Calculated properties

We ran r2SCAN+rVV10 on tetragonal La₅ZnSe₄ (lanthanum zinc selenide) in I4/m, tetragonal and found that its partial DOS of La 5d states at EF per eV and La atom is 0.66, its partial DOS of La 4f states at EF per eV and La atom is 0.12, its partial DOS of Zn 3d states at EF per eV and Zn atom is 0.010 and its partial DOS of Se 4p states at EF per eV and Se atom is 0.066.

When hexagonal Sc₂Si (scandium silicide) in P-62m, hexagonal is calculated with r2SCAN meta-GGA, the partial DOS of Sc 3d states at EF per eV and Sc atom is 0.61 and the partial DOS of Si 3p states at EF per eV and Si atom is 0.13.

We ran r2SCAN meta-GGA on rhombohedral BaIn₂Sn₉ intermetallic in R-3m, rhombohedral and found that its partial DOS of Ba 5d states at EF per eV and Ba atom is 0.44, its partial DOS of In 5s states at EF per eV and In atom is 0.14, its partial DOS of In 5p states at EF per eV and In atom is 0.38, its partial DOS of Sn 5s states at EF per eV and Sn atom is 0.10 and its partial DOS of Sn 5p states at EF per eV and Sn atom is 0.39.

When trigonal InSnSe (indium tin selenide) in P-3m1, trigonal is calculated with r2SCAN+rVV10, the partial DOS of In 5s states at EF per eV and In atom is 0.022, the partial DOS of In 5p states at EF per eV and In atom is 0.009, the partial DOS of Sn 5s states at EF per eV and Sn atom is 0.001, the partial DOS of Sn 5p states at EF per eV and Sn atom is 0.14 and the partial DOS of Se 4p states at EF per eV and Se atom is 0.022.

We ran r2SCAN meta-GGA on trigonal Ca₃Pd₂Zn₂As₄ (calcium palladium zinc arsenide) in P-3m1, trigonal and found that its partial DOS of Ca 3d states at EF per eV and Ca atom is 0.20, its partial DOS of Pd 4d states at EF per eV and Pd atom is 0.59, its partial DOS of Zn 3d states at EF per eV and Zn atom is 0.003, its partial DOS of As 4s states at EF per eV and As atom is 0.010 and its partial DOS of As 4p states at EF per eV and As atom is 0.48.

We ran r2SCAN meta-GGA on monoclinic AsLaMn₂N₂ in P2₁/m, monoclinic and found that its partial DOS of La 5d states at EF per eV and La atom is 0.076, its partial DOS of La 4f states at EF per eV and La atom is 0.030, its partial DOS of Mn 3d states at EF per eV and Mn atom is 0.37, its partial DOS of As 4s states at EF per eV and As atom is 0.007, its partial DOS of As 4p states at EF per eV and As atom is 0.059 and its partial DOS of N 2p states at EF per eV and N atom is 0.088.

We ran r2SCAN meta-GGA on orthorhombic MnCoB (manganese cobalt boride) in Pmma, orthorhombic and found that its partial DOS of Mn 3d states at EF per eV and Mn atom is 0.34, its partial DOS of Co 3d states at EF per eV and Co atom is 0.40 and its partial DOS of B 2p states at EF per eV and B atom is 0.17.

We ran r2SCAN meta-GGA on V5Ga2Si in I4/mcm and found that its partial DOS of V 3d states at EF per eV and V atom is 0.42, its partial DOS of Ga 4s states at EF per eV and Ga atom is 0.006, its partial DOS of Ga 4p states at EF per eV and Ga atom is 0.098 and its partial DOS of Si 3p states at EF per eV and Si atom is 0.076.

When tetragonal CoNiIr₂ intermetallic in I-4m2, tetragonal is calculated with r2SCAN meta-GGA, the partial DOS of Co 3d states at EF per eV and Co atom is 0.99, the partial DOS of Ni 3d states at EF per eV and Ni atom is 0.66 and the partial DOS of Ir 5d states at EF per eV and Ir atom is 0.56.

We ran r2SCAN meta-GGA on Ca2Zn4GaSi3 in P-4m2 and found that its partial DOS of Ca 3d states at EF per eV and Ca atom is 0.17, its partial DOS of Zn 3d states at EF per eV and Zn atom is 0.011, its partial DOS of Ga 4s states at EF per eV and Ga atom is 0.084, its partial DOS of Ga 4p states at EF per eV and Ga atom is 0.23 and its partial DOS of Si 3p states at EF per eV and Si atom is 0.25.

We ran r2SCAN meta-GGA on orthorhombic ordered W₀.₂₅Mo₀.₇₅ in Immm, orthorhombic and found that its partial DOS of W 5d states at EF per eV and W atom is 0.34 and its partial DOS of Mo 4d states at EF per eV and Mo atom is 0.46.

We ran r2SCAN meta-GGA on hexagonal ZrAu₂ intermetallic in P6/mmm, hexagonal and found that its partial DOS of Zr 4d states at EF per eV and Zr atom is 1.06 and its partial DOS of Au 5d states at EF per eV and Au atom is 0.074.

When tetragonal Np₂Be₄AlSi₃ (neptunium beryllium aluminum silicide) in P-4m2, tetragonal is calculated with r2SCAN meta-GGA, the partial DOS of Np 6d states at EF per eV and Np atom is 0.28, the partial DOS of Np 5f states at EF per eV and Np atom is 0.63, the partial DOS of Al 3p states at EF per eV and Al atom is 0.13 and the partial DOS of Si 3p states at EF per eV and Si atom is 0.089.

When orthorhombic FeCoB₂ (iron cobalt boride) in Pmn2₁, orthorhombic is calculated with r2SCAN meta-GGA, the partial DOS of Fe 3d states at EF per eV and Fe atom is 0.96, the partial DOS of Co 3d states at EF per eV and Co atom is 0.61 and the partial DOS of B 2p states at EF per eV and B atom is 0.097.

When tetragonal LaPdZnSi₂ (lanthanum palladium zinc silicide) in I-4m2, tetragonal is calculated with r2SCAN meta-GGA, the partial DOS of La 5d states at EF per eV and La atom is 0.39, the partial DOS of La 4f states at EF per eV and La atom is 0.064, the partial DOS of Pd 4d states at EF per eV and Pd atom is 0.16, the partial DOS of Zn 3d states at EF per eV and Zn atom is 0.011 and the partial DOS of Si 3p states at EF per eV and Si atom is 0.22.

We ran r2SCAN meta-GGA on Cu3Au-type InPt₃ and found that its partial DOS of Pt 5d states at EF per eV and Pt atom is 0.87, its partial DOS of In 5s states at EF per eV and In atom is 0.17 and its partial DOS of In 5p states at EF per eV and In atom is 0.10.